DFT results

Calculations on an Al atom (bonded to 1 O at 1.81 Å and 3 N at 1.89 to 1.91 Å; bonded to the added O; 1.7 Å into the Al0.25Ga0.75N from the interface at the N face (000-1) of Al0.25Ga0.75N) at an N dangling bond (backed by two Ga and one Al) with O in place of the N (charge 0; 1.2 Å into the Al0.25Ga0.75N from the interface at the N face (000-1) of Al0.25Ga0.75N) in a stack of Al₂O₃ layer on the (0001) surface of Al₀.₂₅Ga₀.₇₅N with r2SCAN ΔSCF on HSE06 geometries (remark: atoms' shifts narrowly missed their lab check; one small model of the interface; the glass has partly ordered; the frozen core made Al's shifts 12% off in test molecules) yield an Al 2p binding energy shift with respect to the same atom without the defect of 0.24 eV. With r2SCAN ΔSCF, we obtain for a complex of O-site N and Mg-site Al in magnesium oxide (charge 0, atom: Al with 1 N at 1.90 Å and 5 O at 2.02 to 2.06 Å, part of the defect) (remark: such values missed their lab check, which had only other elements) an Al 2p BE shift referenced to the aluminum-on-magnesium defect with charge +1 of -0.98 eV, an initial-state term of ΔEB(Al 2p) (reference: Al on the Mg site, defect charge +1) of -0.86 eV and a final-state component of the Al 2p CLS (vs. Al_Mg with q = +1) of -0.12 eV. Calculations on a complex of Zn-site In and Zn-site Al in zinc selenide (charge 0, atom: Al with 4 Se at 2.45 to 2.58 Å and 1 In at 2.76 Å, part of the defect) with PBEsol ΔSCF on r2SCAN geometries (remark: such values missed their lab check, which had only other elements) yield an Al 2p BE shift referenced to the aluminum-on-zinc defect with charge +1 of -0.70 eV. Calculations on Te on As's site next to a vacancy of As in zinc-blende AlAs in F-43m (charge 0, atom: Al with 2 As at 2.48 to 2.49 Å, 1 Al at 2.72 Å and 1 Te at 3.10 Å, 2.0 Å from the defect) with r2SCAN ΔSCF (remark: such values missed their lab check, which had only other elements; one k-point can split like atoms by about 0.3 eV) yield a change in aluminum 2p binding energy from its perfect-crystal value of 0.04 eV, an Al 2p BE shift due to initial-state effects, relative to the perfect lattice of 0.20 eV and a final-state term of the Al 2p CLS (referenced to the defect-free bulk) of -0.16 eV. With HSE06 ΔSCF, we obtain for an Al atom (bonded to 3 O at 1.71 to 1.77 Å and 1 N at 1.91 Å; bonded to the added N; 0.4 Å into the amorphous Al2O3 from the interface) at an O vacancy with added N (charge +3; spin moment 2 μB; 1.1 Å into the amorphous In3GaZn2O8 from the interface) in a stack of amorphous Al2O3 on amorphous In3GaZn2O8 (remark: atoms' shifts narrowly missed their lab check; one small model of the interface; the mean of any spin-split line; includes a wider rearrangement of the stack; atoms move off their sites; the frozen core made Al's shifts 12% off in test molecules) an Al 2p binding energy shift with respect to the same atom without the defect of 1.08 eV. With PBEsol ΔSCF on r2SCAN geometries, we obtain for a complex of O-site F and O-site Cl in sapphire (alumina) (charge -2, atom: Al with 1 F at 1.78 Å, 2 O at 1.94 to 2.07 Å, 1 Al at 2.31 Å and 1 Cl at 2.48 Å, part of the defect) (remark: such values missed their lab check, which had only other elements) a change in aluminum 2p binding energy from its perfect-crystal value of -3.48 eV. With PBEsol ΔSCF on r2SCAN geometries, we obtain for Ge on Al's site next to S on N's site in wurtzite AlN in P63mc (charge 0, atom: Al with 3 N at 1.85 to 1.86 Å and 1 S at 2.25 Å, 2.2 Å from the defect) (remark: such values missed their lab check, which had only other elements) a change in aluminum 2p binding energy from its perfect-crystal value of 0.23 eV. With HSE06 ΔSCF, we obtain for an Al atom (bonded to 4 O at 1.74 to 1.81 Å; 2.2 Å from the defect's centre; 0.2 Å into the amorphous InGa3Zn2O8 from the interface) at an O vacancy (charge +2; 0.2 Å into the amorphous InGa3Zn2O8 from the interface) in a stack of amorphous Al2O3 on amorphous InGa3Zn2O8 (remark: atoms' shifts narrowly missed their lab check; one small model of the interface; includes a wider rearrangement of the stack; the frozen core made Al's shifts 12% off in test molecules; includes this model's interface dipole) an Al 2p BE shift (reference: mean peak position inside the amorphous Al₂O₃, defect absent) of 0.31 eV. Calculations on an Al atom (bonded to 3 N at 1.85 to 1.89 Å; 2.0 Å from the defect's centre; 5.8 Å into the Al0.25Ga0.75N from the interface at the metal face (0001) of Al0.25Ga0.75N) at an N vacancy (charge +1; 5.8 Å into the Al0.25Ga0.75N from the interface at the N face (000-1) of Al0.25Ga0.75N) in a stack of Si3N4 on the polar faces of Al0.25Ga0.75N with HSE06 ΔSCF (remark: atoms' shifts narrowly missed their lab check; one small model of the interface; the frozen core made Al's shifts 12% off in test molecules) yield an Al 2p binding energy minus its average over interior sites of the Al₀.₂₅Ga₀.₇₅N without the defect of 0.62 eV. Calculations on Al on C's site next to As on C's site in C in Fd-3m (charge +2, atom: Al with 9 C at 1.79 to 2.18 Å and 1 As at 2.23 Å, part of the defect) with HSE06 ΔSCF on r2SCAN geometries (remark: such values missed their lab check, which had only other elements; one k-point can split like atoms by about 0.3 eV) yield an Al 2p BE shift referenced to the aluminum-on-carbon defect with charge -1 of 6.34 eV. With HSE06 ΔSCF on r2SCAN geometries, we obtain for Al on Si's site next to F on O's site in ZrSiO4 in I41/amd (charge 0, atom: Al with 3 O at 1.70 Å and 1 F at 1.76 Å, part of the defect) (remark: such values missed their lab check, which had only other elements) an Al 2p BE shift referenced to the aluminum-on-silicon defect with charge -1 of 1.16 eV. With PBEsol ΔSCF on HSE06 geometries, we obtain for an Al atom (bonded to 5 O at 1.84 to 2.12 Å and 1 As at 2.73 Å; bonded to the added O; 1.4 Å into the amorphous Al2O3 from the interface) at an As dangling bond (backed by one Al, one Ga and one In) with added OH (charge -1; spin moment 1 μB; 0.1 Å into the In0.5Ga0.5As from the interface) in a stack of Al₂O₃ on In₀.₅Ga₀.₅As(001) with As termination (remark: atoms' shifts narrowly missed their lab check; one small model of the interface; the alloy is an ordered stand-in; the mean of any spin-split line; the passivant doesn't stay bonded at the defect; the defect has rebonded away from its first site; the frozen core made Al's shifts 12% off in test molecules) an Al 2p BE shift (reference: mean peak position inside the amorphous Al₂O₃, defect absent) of -0.73 eV.